one-shot HSE06 on r²SCAN+rVV10 orbitals and geometries predicts that an unsupported (100) slab of rutile TiO2 (space group P42/mnm) containing 6 cation layers (2×2 supercell, 1 H2O adsorbed on each surface per 54 Å² cell) (remark: not checked against measurements; these methods wrongly put other TiO2 phases below rutile) has a total energy minus the energies of bulk rutile (P42/mnm) and isolated H2O at 0 K of 134.0 meV per cation.
a collision-limit estimate on CCSD(T)//PBE0-D3(BJ) gives the gas-phase reaction HfCl(NH2)3 → Hf(NH2)3 + Cl (remark: not checked against measurements) a maximum possible log10 k∞ at 200 °C, k∞ in s⁻¹ of -41.3, a maximum possible log10 k∞ at 300 °C, k∞ in s⁻¹ of -31.2 and a maximum possible log10 k∞ at 400 °C, k∞ in s⁻¹ of -24.1.
r²SCAN+rVV10//rev-vdW-DF2 predicts that Pt7Zn12 (Pbam) (remark: not checked against measurements) has a ΔHf of -0.5 eV per atom.
r²SCAN+rVV10 gives the etch step (*N)2(*NH)Ge(NH2) + HF(g) → (*N)2(*NH)GeF + NH3(g) (HF replacing NH2; Ge in place of the reacting Si atom) on β-Si3N4(0001) slab capped with 6.0 NH2/nm² and 6.0 NH/nm² (1.50 nm² slab model) (remark: the saddle covers only a later part of the step) a Ge-F distance at the transition state (a bond that the reaction forms) of 1.83 Å, a N-H distance at the transition state (a bond that the reaction forms) of 1.02 Å, a fluorine–hydrogen separation in the transition state for the bond that breaks of 2.44 Å, a germanium–nitrogen separation in the transition state for the bond that breaks of 2.54 Å and a lower bound on the magnitude of the TS imaginary frequency of 231 cm-1.
r²SCAN+rVV10 gives the reaction BuCCH → C6H9* + H* (by C-H scission; BuCCH = 1-hexyne) on bare (111) face of copper (slab cell with a surface area of 0.88 nm²) a Bader charge of the reacting C atom at the transition state of -0.46 e and a Bader charge of the reacting H atom at the transition state of -0.05 e.
r2SCAN gives an additional H atom in a-WN (one simulated sample, most stable site, local environment of N at 1.03, 2.33 and 2.40 Å, neglecting zero-point motion) (remark: not checked against measurements; a learned potential made the glass) a dissolution energy per atom from gaseous H2 at the most stable site of -0.31 eV.
r²SCAN+rVV10//rev-vdW-DF2 gives the reaction Cu(hfac)(vtms)* → Cu(vtms)* + hfac* on Al-terminated θ-CuAl2(001) precovered with 21.9 Cu per nm² (1.83 nm² cell, hfac: hexafluoroacetylacetonate, vtms: vinyltrimethylsilane, SiC5H12) (remark: the same calculation in rev-vdW-DF2 missed its lab check on clean surfaces' barriers; the saddle has no imaginary mode on a rigid slab; the surface itself rearranges; counts from the reactant's rearranged layer; the layer is metastable) a saddle-point energy with respect to the gaseous reactant of -2.76 eV.
rev-vdW-DF2//r²SCAN+rVV10 gives the reaction MoO2Cl2 → MoOCl2* + O* at a full inhibitor layer of ethanol (bound by EtOH → C2H5O* + ½ H2; 5.7 per nm²), less one molecule per cell, on bare (0001) face of ruthenium (slab cell with a surface area of 1.57 nm²) (remark: not checked against measurements; its electronic state is in doubt; the inhibitors move aside, over an unknown barrier) an E(adsorbed products) − E(separated reactants) of -2.35 eV.
HISS + transition-state theory with a kT/h prefactor gives a Si dangling bond (backed by two Si and one Ge, a centre of the Pb family) near the interface of SiO2 on pseudomorphic Si0.5Ge0.5(001) with the in-plane lattice constant of Si (0.9 Å into the Si0.5Ge0.5 from interface 1, total charge +1, reaction: Si-H + H on an anion → bare Si + H2) (remark: one path at one site in one model; the same calculation in HSE06 missed its lab check) a log10 of the ZPE-corrected reverse rate constant in s⁻¹ at 125 °C of 10.3 and a log10 of the ZPE-corrected reverse rate constant in s⁻¹ at 400 °C of 11.6.
r2SCAN predicts that a Li_Ta center in bcc Ta (remark: the same calculation in PBEsol missed its lab check) has a relaxation volume of -3.1 Å³, a rate of change of formation energy with (110) in-plane biaxial tensile strain of 38 meV/% and a strain derivative of the defect formation energy under uniaxial tension along [100] of 10 meV/%.
transition-state theory on optB88-vdW//r²SCAN+rVV10 predicts that the reaction HfCp(NMe2)3 → C11H22HfN3* + H* (by C-H scission; HfCp(NMe2)3 = (cyclopentadienyl)tris(dimethylamido)hafnium) at a full inhibitor layer of butyl(dimethylamino)dimethylsilane (bound by SiMe2(nBu)(NMe2) → SiC8H20N* + ½ H2; 2.0 per nm²) on bare (110) face of tungsten (lateral cell area 1.48 nm², under 10 Pa of gas) (remark: not checked against measurements; a product has no bond to the surface, and might desorb; with estimated vibrations) has a base-10 logarithm of the reverse rate coefficient in s⁻¹ at 250 °C of 5.8.
r²SCAN ΔSCF on r²SCAN+rVV10 geometries gives a Cl atom (bonded to Ge; accepting 2 H bonds from O; one of 2 alike) of intact adsorbed GeCl2 on hydroxylated (0001) surface of α-Al2O3 with a bridging OH density of 15.3 nm⁻² (coverage = 0.73/nm2) (remark: not checked against measurements) a chemical shift ΔEb of the chlorine 2p3/2 binding energy relative to chlorine bonded to germanium in GeCl2 vapour of -2.87 eV, an initial-state contribution to the Cl 2p3/2 core-level shift relative to Cl bonded to Ge in gas-phase GeCl2 of -1.86 eV and a Cl 2p3/2 core-level shift minus its initial-state part, relative to Cl bonded to Ge in gas-phase GeCl2 of -1.01 eV.
r²SCAN with semicore states gives an O atom (bonded to 2 In and 1 Ga at 1.85 to 2.12 Å) in amorphous InGaZnO4 of low density (4.75 g/cm³) (defect-free, quenched sample 8) (remark: such values missed their lab check; a learned potential made the glass) a NQCC C_Q for ¹⁷O of 5.12 MHz.
HSE06 gives vacant O site near the boundary between non-crystalline ZrO2 and non-crystalline Al2O3 (at a depth of 4.2 Å in amorphous Al2O3 from interface 2, 3-fold coordinated by Al) (remark: one site in one model) a net spin magnetic moment in charge state 0 of 0.00 μ_B and a shortest distance between Al atoms on opposite sides of the vacancy, charge state 0 of 2.73 Å.
HSE06 ΔSCF on r²SCAN geometries predicts that an O atom (neighbours Ga at 1.85 Å (which has 4 O), Ga at 1.89 Å (5 O), Ga at 2.04 Å (5 O); 2.37 Å from the defect) at an O vacancy (charge +2; the missing O was bonded to 3 Ga; nearest metals Ga at 2.1 Å, Ga at 2.1 Å, Ga at 2.3 Å, Ga at 2.7 Å and Ga at 3.1 Å) in amorphous Ga2O3 (a-Ga2O3) (remark: not checked against measurements; a learned potential made the glass; without the cell's charged background, about 0.2 eV higher per unit of positive charge) has an oxygen 1s core-level binding energy minus its mean value in the film without defects of 0.23 eV.
r2SCAN gives an O atom (bonded to 3 In; 3.07 Å from the defect) at interstitial H (charge -1; as a hydroxyl; nearest metals Ga at 2.7 Å, Zn at 2.7 Å, In at 2.9 Å, In at 2.9 Å and In at 3.1 Å) in amorphous 2:2:1 indium-gallium-zinc oxide (remark: not checked against measurements; a learned potential made the glass; metals trap two of the electrons, and in HSE06 such forms are almost never as stable as charge +1; without the cell's charged background, about 0.2 eV higher per unit of positive charge; with the core hole its sign may differ) an initial-state O 1s core-level binding energy shift relative to the O average in the defect-free film of -0.47 eV and an initial-state chemical shift of the O 1s XPS binding energy from the same atom's defect-free value of -0.15 eV.
r²SCAN-D4//PBE0-D3(BJ) predicts that the gas-phase reaction Co(CF3)(CO)4 → Co(CO)4 + CF3 has a BDE at 298 K of 203.3 kJ/mol.
LC-ωPBE-D3(BJ)/SMD//B3LYP-D4 gives H2PO4⁻-assisted hydrolysis of the Si–N bond in Si(NH2)2F-NHSiH3 (a silicon nitride cluster model) in aqueous solution (1 M etchant, 3 more waters treated explicitly, associative channel) (remark: this method missed its lab check) a reactant-complex free energy at 25 °C, referenced to the free reactants of 10.4 kJ/mol, a Gibbs free energy of the first transition state (Si-O bond formation) relative to the separated reactants at 25 °C of 37.6 kJ/mol, a Gibbs energy change from the separated reactants to the first intermediate (adduct) at 25 °C of 18.5 kJ/mol, a ΔG of the second intermediate vs. separated reactants (adduct, 25 °C) of 4.6 kJ/mol, an Int3 adduct free energy vs. free reactants (25 °C) of -40.3 kJ/mol and a G(TS4) − G(separated reactants) for H transfer at 25 °C of -36.5 kJ/mol.
PBE0-D3(BJ) predicts that gaseous Si(OMe)3(OPh) has a permanent dipole moment of 0.98 D, a HOMO level of -6.58 eV, a theoretical HOMO–LUMO gap of 6.40 eV, a zero-point vibrational energy of 590.7 kJ/mol, a S⦵(298 K) of 548 J/(mol K) and a strongest IR band position (harmonic) of 1152 cm-1.
r²SCAN+rVV10 gives tetragonal (P42/nmc) HfO2:Gd,F with Gd at a cation-site fraction of 6.25% and F at an anion-site fraction of 3.12% (stress-free, Hf30Gd2O62F2 SQS supercell, one configuration) (remark: not checked against measurements; the tetragonal cell is distorted, and is tetragonal only on average) a smallest of the three pseudocubic lattice parameters of 5.082 Å, an intermediate pseudocubic lattice parameter of 5.093 Å and a longest pseudocubic lattice constant of 5.193 Å.
optB88-vdW//rev-vdW-DF2 gives W(CH3)4/t-WSi2(112) (Si-terminated) (remark: the same calculation in rev-vdW-DF2 missed its lab check; some starts fell apart, so it may be short-lived) an E_f [reference phases: W(s), CH4(g), H2(g)] of 3.24 eV.
HSE06//r²SCAN+rVV10 predicts that silicon (111), monolayer chlorine-terminated (one Cl per top Si atom), after 5.2 Cl per nm² are replaced by fluorine (A = 1.15 nm² per surface cell) (remark: r2SCAN+rVV10 missed its lab check on level shifts) has a shift of the vacuum level from the unmodified surface, relative to the potential deep in the slab of 0.50 eV.
r²SCAN+rVV10 predicts that an As_2O≡Ga• centre near the interface of Al2O3 on Ga-terminated GaAs(001) (0.5 Å into the GaAs from interface 2, the lower cation-terminated (001) face of GaAs against Al2O3, total charge 0, reaction: Ga• + H2 → Ga-H + H) (remark: one path at one site in one model; the released atom ends up bonded, not free; not checked against measurements) has a forward activation energy of 0.60 eV, an activation energy of the reverse reaction of 0.49 eV and an energy of the final state relative to the initial state of 0.11 eV.
rev-vdW-DF2 gives CH2N/HfSi(210) (Si termination, lattice parameters b < c < a) (remark: this method missed its lab check) a formation energy E_f with respect to gaseous CH4, NH3 and H2 of 0.55 eV.